Calculated properties

According to r2SCAN, an O atom (bonded to 1 Ga and 2 Zn; 3.86 Å from the defect) at an O vacancy (charge +2; the missing O was bonded to 3 In and 1 Zn; nearest metals In at 2.1 Å, Zn at 2.1 Å, In at 2.3 Å, In at 2.7 Å and In at 3.3 Å) in a-InGaZnO (In:Ga:Zn = 2:1:2) (remark: not checked against measurements; a learned potential made the glass; without the cell's charged background, about 0.2 eV higher per unit of positive charge; with the core hole its sign may differ) has an initial-state chemical shift of the O 1s binding energy from its mean in the defect-free film of -0.63 eV and an O 1s BE shift (initial state only, same atom, defective minus pristine) of -0.32 eV.

At the binary-encounter-Bethe (BEB) theory on Hartree-Fock orbitals with an ωB97M-V threshold level, gaseous WF2Cl4 (name: tetrachlorodifluorotungsten) (remark: not checked against measurements; Hartree-Fock's electronic state may differ from DFT's) shows a total electron-impact ionization cross section Q_ion(100 eV) of 16.2 Å², a total electron-impact ionization cross section Q_ion(200 eV) of 13.3 Å², a total electron-impact ionization cross section Q_ion(500 eV) of 8.03 Å² and a total electron-impact ionization cross section Q_ion(1000 eV) of 4.93 Å².

According to r2SCAN, amorphous SiBCN with 8% H and one added Mo atom (most stable site in each amorphous cell, cell-averaged) (remark: not checked against measurements; the glass is a bond-switching model; the guest binds to a flaw of the glass in some cells) has a (+/0) level relative to the valence band maximum of 0.65 eV.

At the r2SCAN+rVV10 level, a Cl atom (in C2H6ClSi; bonded to Si, and to Al of the surface) of reacted SiMe2Cl2 (split into C2H6ClSi (on Al and Ni) and Cl (on Al and Ni)) on clean (110) surface of NiAl (surface concentration Γ = 1.08 nm⁻²) (remark: other products may be lower) shows a Cl–Si bond length of 2.24 Å, a Cl–Al bond length to the surface of 2.46 Å and a Δz above the uppermost heavy atom of the adsorbate-free surface of 2.6 Å.

According to r2SCAN+rVV10, a Cl atom (in ClH2OSi; bonded to Si) of the adsorbed product of the step O-SiHCl2* + H2O → O-SiHCl(OH)* + HCl (earlier: SiHCl3 binds at O-H and loses Cl as HCl) on α-cristobalite SiO2(101) with 4.9 single silanols per nm² (coverage 0.61 per nm²) (remark: the product may have lower forms) has a Cl–Si bond length of 2.05 Å and a Δz above the uppermost heavy atom of the adsorbate-free surface of 2.2 Å.

At the optB88-vdW//r2SCAN+rVV10 level, the reaction MoCp2H2 → MoH(C5H5)2* + H* (opening one of the surface's Si-Si bonds; MoCp2H2 = bis(cyclopentadienyl)dihydridomolybdenum) on H/Si(100)-(2×1) at one H per dimer atom (1.18 nm² of surface per supercell) (remark: not checked against measurements) shows a reaction energy from the separated reactants to the adsorbed products of -0.68 eV.

According to r2SCAN-D4//ωB97X-D3(BJ), the gas-phase dissociation Al(tBu)Cl2 → AlCl2 + tBu (remark: not checked against measurements) has a bond strength (BDE, 0 K) of 2.65 eV.

At the ωB97M-V//r2SCAN+rVV10 level, HF on fluorinated m-ZrO2(001) (7.5 bridging F/nm²) (coverage 0.93 per nm², reacted: split into F (on Zr) and H (on O), 1 F-H bond opened) (remark: not checked against measurements) shows a reactive adsorption energy relative to the gas-phase molecule (negative = exothermic) of -1.53 eV.

According to r2SCAN+rVV10, a loss peak (mostly the antisymmetric N-H stretch of weakly hydrogen-bonded NH2 bonded to Al) in the infrared difference spectrum (after less before, reacting groups only, field normal to the surface, 20 cm-1 line width) of the step N-H* + HfCl4 → N-HfCl3* + HCl on AlN(10-10), with one NH2 on each top Al and one H on each top N (0.9 nm² cell) (remark: noisy force constants; the product may have lower forms) has a harmonic vibrational frequency of 3556 1/cm.

According to RPBE//rev-vdW-DF2, Ta(NH2)(HI)I2* dissociation into Ta(NH2)I2* + HI* on the nitrogen-terminated (10-11) surface of ε-TaN (remark: this method puts whole depositions too far uphill) has a ΔE of reaction with adsorbates at infinite separation of -0.67 eV.

According to r2SCAN+rVV10, EtCOOH adsorbed on β-Si3N4(0001) with 6.0 NH2 and 6.0 NH per nm² (coverage 0.67 per nm², intact) (remark: not checked against measurements) has an adsorption energy E_ads (negative = exothermic) of -0.78 eV.

According to rev-vdW-DF2//PBE0-D3(BJ), the gas-phase reaction WOI4 → WOI3 + I (remark: not checked against measurements) has a ΔH_rxn at 298 K of 147.4 kJ mol⁻¹.